Simulation summary

Si: silicon with 2 B and 1 N added, and 2 Si removed, in charge state −1, structure 3111c3 was studied in PBEsol, where its E − E_start equals -2.06 eV.